vacuum-separated HfO2 (001) slab containing 8 cation planes and constructed from the non-centrosymmetric orthorhombic structure (space group Pca2_1), polar c axis, 2 H2O adsorbed on each surface per 26 Å² cell, surfaces labeled by the as-cut polarization by HSE06 on r2SCAN+rVV10 geometries (remark: not checked against measurements; the film left that phase as it relaxed, and what it became depends on the search; sensitive to the arrangement of H) => vacuum level difference between the polar faces (positive minus negative) -0.46 eV
vacuum-separated ZrO2 (001) slab containing 6 cation planes and constructed from the non-centrosymmetric orthorhombic structure (space group Pca2_1), polar c axis, 1 HCl adsorbed on each surface per 27 Å² cell, surfaces labeled by the as-cut polarization by r2SCAN+rVV10 (remark: not checked against measurements; the film left that phase as it relaxed, and what it became depends on the search; sensitive to the arrangement of H) => vacuum level difference between the polar faces (positive minus negative) -0.26 eV
vacuum-separated Hf0.5Zr0.5O2 (011) slab containing 8 cation planes and constructed from the non-centrosymmetric orthorhombic structure (space group Pca2_1), spontaneous polarization along c, Hf/Zr/Hf/Zr plane sequence, top and bottom surfaces each with 5 H2O added per 37 Å² by LDA on r2SCAN+rVV10 geometries (remark: not checked against measurements; some molecules are loosely bound and turn easily; sensitive to the arrangement of H) => vacuum level difference between the polar faces (positive minus negative) -2.59 eV